r²SCAN run on Gd₃AlVS₇ (space group P6₃, no. 173) finished: elastic tensor component C11 = 114 GPa, elastic tensor component C12 = 32.5 GPa, elastic tensor component C13 = 47.3 GPa, elastic tensor component C33 = 106 GPa, elastic tensor component C44 = 43.8 GPa
r²SCAN run on YbPdTl (space group P-62m) finished: elastic tensor component C11 = 114 GPa, elastic tensor component C12 = 65.6 GPa, elastic tensor component C13 = 59.9 GPa, elastic tensor component C33 = 81.8 GPa, elastic tensor component C44 = 36.0 GPa
r²SCAN+U run on Mn₅O₈ (space group C2/m, no. 12) finished: elastic tensor component C44 = 93.0 GPa, elastic tensor component C55 = 54.7 GPa, elastic tensor component C66 = 31.0 GPa, elastic tensor component C15 = 8.6 GPa, elastic tensor component C25 = -6.0 GPa, elastic tensor component C35 = -49.5 GPa
r²SCAN run on Pd₃AuAl₂ (space group P2₁/m, no. 11) finished: elastic tensor component C44 = 67.5 GPa, elastic tensor component C55 = 47.0 GPa, elastic tensor component C66 = 76.7 GPa, elastic tensor component C15 = -1.2 GPa, elastic tensor component C25 = 4.0 GPa, elastic tensor component C35 = -2.2 GPa
r²SCAN run on half-Heusler LiMgAs finished: elastic tensor component C11 = 103 GPa, elastic tensor component C12 = 24.3 GPa, elastic tensor component C44 = 41.9 GPa
r²SCAN+rVV10 run on Ba₄InO₂ (space group Ima2, no. 46) finished: elastic tensor component C44 = 19.9 GPa, elastic tensor component C55 = 2.5 GPa, elastic tensor component C66 = 7.5 GPa
r²SCAN run on Pd₅AlSi (space group P4/mmm, no. 123) finished: elastic tensor component C11 = 244 GPa, elastic tensor component C12 = 156 GPa, elastic tensor component C13 = 145 GPa, elastic tensor component C33 = 253 GPa, elastic tensor component C44 = 76.1 GPa, elastic tensor component C66 = 99.7 GPa
r²SCAN+rVV10 run on C₁₅H₁₁NO₄ (space group P1̄, no. 2) finished: elastic tensor component C24 = 6.5 GPa, elastic tensor component C25 = 0.3 GPa, elastic tensor component C26 = 2.1 GPa, elastic tensor component C34 = 3.5 GPa, elastic tensor component C35 = 4.8 GPa, elastic tensor component C36 = 1.1 GPa
r²SCAN run on Ag₂PdSnF₈ (space group P1̄, no. 2) finished: elastic tensor component C45 = -7.8 GPa, elastic tensor component C46 = 0.0 GPa, elastic tensor component C56 = -4.6 GPa
r²SCAN+rVV10 run on BaCaCdSb2 (space group Cmc21) finished: elastic tensor component C44 = 17.6 GPa, elastic tensor component C55 = 24.9 GPa, elastic tensor component C66 = 38.3 GPa
r²SCAN run on Ca₃Pt₃Al₈ (space group C2/m, no. 12) finished: elastic tensor component C46 = -9.8 GPa
r²SCAN run on Na₂UO₄ (space group Cmmm, no. 65) finished: elastic tensor component C44 = 35.8 GPa, elastic tensor component C55 = 16.7 GPa, elastic tensor component C66 = 24.6 GPa
r²SCAN run on Ca6Au3Ge5 (space group Cm) finished: elastic tensor component C46 = 2.1 GPa
r²SCAN run on Fe2AlSi (space group P4/mmm) finished: elastic tensor component C11 = 448 GPa, elastic tensor component C12 = 111 GPa, elastic tensor component C13 = 158 GPa, elastic tensor component C33 = 391 GPa, elastic tensor component C44 = 166 GPa, elastic tensor component C66 = 122 GPa
r²SCAN run on Na₃GaS₃ (space group P2₁/c, no. 14) finished: elastic tensor component C11 = 47.1 GPa, elastic tensor component C12 = 14.5 GPa, elastic tensor component C13 = 22.6 GPa, elastic tensor component C22 = 46.5 GPa, elastic tensor component C23 = 21.8 GPa, elastic tensor component C33 = 45.9 GPa
r²SCAN run on Sc3GaO (space group C2/c) finished: elastic tensor component C44 = 59.2 GPa, elastic tensor component C55 = 27.9 GPa, elastic tensor component C66 = 50.8 GPa, elastic tensor component C15 = 8.8 GPa, elastic tensor component C25 = 17.8 GPa, elastic tensor component C35 = -19.9 GPa
r²SCAN run on Co₃Ni₂ (space group R3̄m, no. 166) finished: elastic tensor component C11 = 413 GPa, elastic tensor component C12 = 155 GPa, elastic tensor component C13 = 114 GPa, elastic tensor component C33 = 423 GPa, elastic tensor component C44 = 85.8 GPa, elastic tensor component C14 = -42.6 GPa
r²SCAN run on CaPdAl (space group Pbcm, no. 57) finished: elastic tensor component C11 = 96.4 GPa, elastic tensor component C12 = 55.1 GPa, elastic tensor component C13 = 28.1 GPa, elastic tensor component C22 = 112 GPa, elastic tensor component C23 = 61.9 GPa, elastic tensor component C33 = 125 GPa
r²SCAN run on Y₂RhPtAl₄ (space group Amm2, no. 38) finished: elastic tensor component C44 = 38.1 GPa, elastic tensor component C55 = 58.0 GPa, elastic tensor component C66 = 90.6 GPa
r²SCAN run on NiAuGa (space group Cmcm, no. 63) finished: elastic tensor component C11 = 168 GPa, elastic tensor component C12 = 117 GPa, elastic tensor component C13 = 114 GPa, elastic tensor component C22 = 157 GPa, elastic tensor component C23 = 116 GPa, elastic tensor component C33 = 234 GPa
r²SCAN+rVV10 run on C₁₆H₁₆Cl₄N₂O₆U (space group P1̄, no. 2) finished: elastic tensor component C24 = 2.4 GPa, elastic tensor component C25 = -1.7 GPa, elastic tensor component C26 = -0.5 GPa, elastic tensor component C34 = 1.4 GPa, elastic tensor component C35 = 13.8 GPa, elastic tensor component C36 = -2.9 GPa
r²SCAN run on Ba₃In₂GeSi (space group Imm2, no. 44) finished: elastic tensor component C11 = 82.9 GPa, elastic tensor component C12 = 14.8 GPa, elastic tensor component C13 = 18.5 GPa, elastic tensor component C22 = 57.5 GPa, elastic tensor component C23 = 21.7 GPa, elastic tensor component C33 = 67.5 GPa
r²SCAN run on YCuSi2 (space group Cmcm) finished: elastic tensor component C11 = 188 GPa, elastic tensor component C12 = 73.7 GPa, elastic tensor component C13 = 49.8 GPa, elastic tensor component C22 = 219 GPa, elastic tensor component C23 = 91.7 GPa, elastic tensor component C33 = 196 GPa
r²SCAN+rVV10 run on C₁₆H₂₈Co₂N₂O₂₂P₄ (space group P1̄, no. 2) finished: elastic tensor component C24 = 5.8 GPa, elastic tensor component C25 = -1.9 GPa, elastic tensor component C26 = 1.5 GPa, elastic tensor component C34 = 8.4 GPa, elastic tensor component C35 = -16.8 GPa, elastic tensor component C36 = -5.5 GPa